Compound	Case	Theory	Remark	Result
amorphous MoO3 with 4.1 OH/nm² (model of the native oxide on Mo)	reaction O-[C3H9Si]* + MoCl5 → O-MoCl4* + [C3H9Si]Cl at a full inhibitor layer of (dimethylamino)trimethylsilane (bound by SiMe3(NMe2) + H* → SiC3H9* + C2H7N; 2.7 per nm²), 1.46 nm² cell, gas at 10 Pa	transition-state theory on rev-vdW-DF2//r²SCAN+rVV10	not checked against measurements; an unconfirmed saddle; one patch of a glass that a learned potential made; with estimated vibrations	lg(k/s⁻¹) for the reaction starting from the adsorbed state, 400 °C -7.6
bare Cu(111)	reaction [C4H9S]* + SiH3(NSi2H6) → NSi2H6* + [C4H9S]SiH3 at a full inhibitor layer of butanethiol (bound by BuSH → C4H9S* + ½ H2; 6.1 per nm²), less one molecule per cell,, 1.48 nm² cell	rev-vdW-DF2//r²SCAN+rVV10	not checked against measurements; other bonds change too	reaction energy from the separated reactants to the separated products 1.83 eV
hydroxylated α-cristobalite SiO2(101) (4.9 single silanols/nm²)	reaction O-H* + Ru(tmm)(CO)3 → O-Ru(CO)3(tmm·H)* (Ru(tmm)(CO)3 = tricarbonyl(trimethylenemethane)ruthenium) at a full inhibitor layer of (dimethylamino)trimethylsilane (bound by SiMe3(NMe2) + H* → SiC3H9* + C2H7N; 2.5 per nm²), 1.63 nm² cell, gas at 10 Pa	transition-state theory on HSE06-D3(BJ)//r²SCAN+rVV10	not checked against measurements; from a constrained structure, not a true saddle; with estimated vibrations	E_a(from adsorbed state, 250 °C) in the Arrhenius rate law 2.32 eV; lg(k/s⁻¹) for the reaction starting from the adsorbed state, 250 °C -9.9; log10 of the rate constant of the reverse reaction in s⁻¹ at 250 °C 5.0; log10 of the forward turnover frequency in s⁻¹ at 250 °C, neglecting the reverse reaction -19.5
amorphous HfO2 with 6.7 OH per nm²	reaction C4H7O2* + H2O → nPrCOOH + OH* at a full inhibitor layer of butanoic acid (bound by nPrCOOH + OH* → C4H7O2* + H2O; 5.0 per nm²), 1.19 nm² cell, gas at 10 Pa	transition-state theory on optB88-vdW//r²SCAN+rVV10	r2SCAN+rVV10 missed its lab check on layers' densities and losses; one patch of a glass that a learned potential made; the products lie above the transition state; the saddle covers only an earlier part of the step; the saddle may be that of another motion; the top comes before the co-reactant splits; with estimated vibrations	log10 of the reactive sticking probability at 250 °C -10.5
clean Ru(0001)	reaction Al(iBu)3 → Al(iBu)2* + iBu* (Al(iBu)3 = triisobutylaluminium) at a full inhibitor layer of aniline (bound by aniline → C6H6N* + ½ H2; 1.9 per nm²), 1.57 nm² cell, gas at 10 Pa	transition-state theory on optB88-vdW//r²SCAN+rVV10	not checked against measurements; an unconfirmed saddle; with estimated vibrations	lg(k/s⁻¹) for the reaction starting from the adsorbed state, 250 °C -2.1
bare W(110)	NH3 adsorbed on a full inhibitor layer of butanethiol (bound by BuSH → C4H9S* + ½ H2; 6.1 per nm²), 1.48 nm² cell	rev-vdW-DF2//r²SCAN+rVV10	r2SCAN+rVV10 missed its lab check on layers' densities and losses; includes a rearrangement of the surface	molecular adsorption energy (negative if bound) -0.09 eV
bare TiN(100)	(dimethylamino)dimethyl(octyl)silane adsorbed, 1.78 nm² cell, gas at 10 Pa	transition-state theory on r²SCAN+rVV10	not checked against measurements; crowded by its periodic images	log10(θ) at adsorption-desorption equilibrium for the intact molecule, 250 °C, reactions ignored -0.2
amorphous Si3N4 with 4.3 NH2 and 4.3 NH per 100 Å² of surface	tricarbonyl(trimethylenemethane)ruthenium adsorbed on a full inhibitor layer of pinacolborane (bound by HBpin + H* → BC6H12O2* + H2; 1.7 per nm²), less one molecule per cell,, 1.16 nm² cell	r²SCAN+rVV10	one patch of a glass that a learned potential made; the slab has a lower form	minimum interatomic distance between C of the adsorbed molecule and H of the substrate surface 2.33 angstrom; precursor Ru height relative to the top of the undisturbed layer (highest heavy atom) -1.3 angstrom; net QTAIM (Bader) charge of the adsorbed species -0.01 e